DFT results

The (1 1 0) surface plane of Au$_2$CaBa (P4/mmm) (8.0 Å thick film) was studied in AM05, where its near-Fermi-level density of states (DOS, window half-width ≈ 0.2 eV) equals 0.641 states/eV per atom. The (110) surface of Sc2RuNi (Fm-3m) (8.9 Å film) was studied in GGA-PBEsol, where its near-Fermi-level density of states (DOS, window half-width ≈ 0.2 eV) equals 0.687 states/eV per atom. The (10$\bar{1}$0) surface plane of RuNb$_2$ (P$\bar{3}$m1) (7.8 Å thick film) was studied in r2SCAN+SOC, where its near-Fermi-level density of states (DOS, window half-width ≈ 0.2 eV) equals 0.958 states/eV per atom. A (101) film of Ti3Mo2Zn (about 9 Å thick ({310} on the underlying cubic axes), with Zr for the outermost Ti) was studied in HSE, where its near-Fermi-level density of states (DOS, window half-width ≈ 0.2 eV) equals 0.739 states/eV per atom.